First-principles data

We ran r2SCAN ΔSCF on r2SCAN+rVV10 geometries on an S atom (in C2H5S; bonded to C, and to 2 La of the surface; accepting an H bond from O) of the adsorbed product of the step OH* + EtSH → SEt* + H2O on hydroxylated hexagonal La2O3(0001), with 10.0 OH per nm² (coverage 0.83 per nm²) (remark: not checked against measurements; one of several forms of this termination; the surface is metastable, as it has a lower form; the product may have lower forms) and found that its initial-state part of the S 2p3/2 shift (relative to S bonded to H and C in gaseous EtSH) is -2.10 eV. When an S atom (in F2S; bonded to 2 F, and to 2 Si of the surface) of reacted SF4 (split into F2S (on Si) and 2 × F (on Si)) on Si(100)-(2×1), with one H on each dimer atom (coverage 0.85 per nm²) is calculated with r2SCAN ΔSCF on r2SCAN+rVV10 geometries (remark: not checked against measurements; other products may be lower), the initial-state part of the S 2p3/2 shift (relative to S bonded to 4 F in gaseous SF4) is -4.49 eV.